Crystal  Case  Theory  Remark  Result
aqueous cleavage of the Si-Si bond of SiH3-SiH3 (a cluster model of silicon) by HO2⁻ (keeping its O-O bond)  3 extra explicit H2O, [etchant] = 1 M, associative pathway  ωB97M-V/SMD//B3LYP-D4  this method missed its lab check  ΔE_elec of the reactant complex vs. separated reactants -23.9 kJ mol⁻¹; TS1 electronic energy relative to the free reactants (Si-O bond forms) -26.1 kJ mol⁻¹; Eel(INT1, adduct) − Eel(separated reactants) -32.8 kJ mol⁻¹; electronic energy of the second intermediate (bond cleaved, new group on the central atom) relative to the separated reactants 4.4 kJ mol⁻¹; electronic energy of the third transition state (2 hydrogen transfers) with respect to the isolated reactants 23.4 kJ mol⁻¹; relative electronic energy of the product complex (separated reactants set to zero) -124.1 kJ mol⁻¹
reaction Mo((CH3)3CN)2(N(CH3)2)N* + H* → Mo((CH3)3CN)2N* + HN(CH3)2* on Mo/N-terminated β-Mo2N(001)  -  rev-vdW-DF2  the program warned about an electronic state  Mo–N distance in the transition state, breaking bond 2.55 Å; r(N···H) of the newly forming bond in the transition structure 1.36 Å; ν_imag of the transition state (magnitude, slab frozen) 1114 cm⁻¹; net atomic Bader charges summed over the adsorbate in the transition state -1.65 e; zero-point energy contribution to the forward activation barrier 0.04 eV
gaseous Ge(OH)(hfac)⁻  doublet, anion of: (hexafluoroacetylacetonato)(hydroxo)germanium  ωB97X-D3(BJ)  -  stockholder (Hirshfeld) charge on Ge 0.23 e; Hirshfeld charge on the OH ligand -0.27 e; Hirshfeld charge on the hexafluoroacetylacetonato ligand -0.96 e; Hirshfeld spin density on Ge 0.02; unpaired spin population on the hydroxyl ligand from Hirshfeld analysis 0.01; Hirshfeld spin population on the hexafluoroacetylacetonato ligand 0.97
beta-silicon nitride  P interstitial (P_i), Δμi = 0 for all elements, relative to the elemental phases  hybrid DFT (HSE06)  a lower state may be missing; not checked against measurements  formation energy (EF = Eg/2) 5.95 eV; favored charge state for the Fermi level at the gap center 0.00 e; formation energy at the VBM for charge state +2 1.97 eV; formation energy at the VBM for charge state +1 3.57 eV; formation energy at the VBM for charge state 0 5.95 eV; formation energy at the VBM for charge state -1 9.01 eV